Calculated properties

compound	case	theory	remark	average distance from O to its nearest neighbors [Å]	shortest nearest-neighbour bond length at the oxygen atom [Å]	maximum nearest-neighbour distance of O [Å]	off-centre displacement of oxygen [Å]	net magnetic moment per dopant [μ_B]	average nearest-neighbor distance of the replaced atom in the undoped crystal [Å]
P4̅m2 InAlP2 with O at 3.4×10²⁰ cm⁻³ on 1.56% of P sites	ordered alloy, periodic array of neutral dopants, at the undoped r2SCAN lattice, site symmetry mm2	r2SCAN	not checked against measurements	2.342	1.793	2.891	0.67	1	2.463